Task: estimate the r²SCAN result for ordered TiMnIrGa0.5Al0.5 (space group C222).
Answer: sizes of spin moments (with spin-orbit coupling, Mn) 3.66 μB

Q: What does r²SCAN give for Au2 O16 S4 Y1 (space group C2/m)?
A: The energy above hull is 16 meV/atom, the cohesive energy is 4.40 eV/atom, the density is 4.51 g/cm³ and the formation energy with spin-orbit coupling is -1.436 eV/atom.

Q: What does r²SCAN give for Rh3Cu4 intermetallic (space group I4/mmm)?
A: The shear modulus is 75.5 GPa, the Young's modulus is 201 GPa, the Poisson ratio is 0.33, the density is 10.6 g/cm³, the hydrostatic bulk modulus is 199 GPa and the universal anisotropy index is 1.7.

Task: estimate the r²SCAN result for Hf2Cu2Sn intermetallic (space group Cmmm).
Answer: mean interband ε2 from 800 to 2500 nm 29

Q: What does r²SCAN give for Ca5Pd2Ag intermetallic (space group I4/mcm)?
A: The reflectance (450 nm) is 51 %, the reflectance (550 nm) is 62 %, the reflectance (633 nm) is 68 % and the reflectance (650 nm) is 68 %.

Q: What does r²SCAN give for Sc4NiCu2Ga (space group R-3m)?
A: The bulk modulus is 98 GPa.

Task: estimate the r²SCAN result for the zinc manganese selenide Zn4MnSe5 (space group R3m).
Answer: formation energy -0.86 eV per atom

Task: estimate the r²SCAN result for V2CoNi intermetallic (space group P4/mmm).
Answer: field gradient Vzz (V) 1.06 ×10²¹ V/m², field gradient's asymmetry (V) 0.07, quadrupole coupling size (V) 1.33 MHz, highest NQR line (V) 0.284 MHz, field gradient Vzz (Co) 0.22 ×10²¹ V/m² and field gradient's asymmetry (Co) 0.00

Task: estimate the r²SCAN result for YMg4Cu2 intermetallic (space group P42/mnm).
Answer: interband ε2 (3 eV) 8.2 and interband ε2 (5 eV) 2.9

Task: estimate the r²SCAN result for ordered MnCo2Ge0.25Si0.75 (space group R-3m).
Answer: mean Bader basin volume (Mn) 9.6 Å³, mean Bader basin volume (Co) 11.3 Å³, mean Bader basin volume (Ge) 13.0 Å³ and mean Bader basin volume (Si) 11.7 Å³

Q: What does r²SCAN give for MgZrPdCu intermetallic (space group F-43m)?
A: The unscreened plasma energy of free electrons is 4.95 eV, the lowest plasmon is 12.93 eV, the plasmonic quality −ε1/ε2 at 633 nm is 0.04, the sunlight absorbed by an opaque piece is 41 %, the daylight through a 10 nm film is 37 % and the mean interband ε2 from 800 to 2500 nm is 27.

Q: What does r²SCAN give for the nickel tin telluride NiSnTe (space group Pca21)?
A: The mean interband ε2 from 800 to 2500 nm is 32.

Q: What does r²SCAN give for antimony-121 Mössbauer spectra of palladium gold antimonide Pd5AuSb (space group P4/mmm)?
A: The isomer shift against InSb (Sb) is 1.74 mm/s, the quadrupole coupling (Sb) is 2.39 mm/s, the field gradient Vzz (Sb) is -5.45 ×10²¹ V/m² and the field gradient's asymmetry (Sb) is 0.00.

Q: What does r²SCAN give for the strontium palladium oxide Sr3Pd2O6 (space group C2/c)?
A: The computed least direct gap is 1.80 eV.

Q: What does HSE give for As3 Ge1 Na1 (space group P21/m)?
A: The computed least direct gap is 0.93 eV and the computed band gap with spin-orbit coupling is 0.78 eV.

Task: estimate the r²SCAN result for BaC2O4 (barium oxalate) (space group P-1).
Answer: field gradient Vzz (Ba) 9.45 ×10²¹ V/m², field gradient's asymmetry (Ba) 0.43, quadrupole coupling size (Ba) 53.9 MHz and highest NQR line (Ba) 27.8 MHz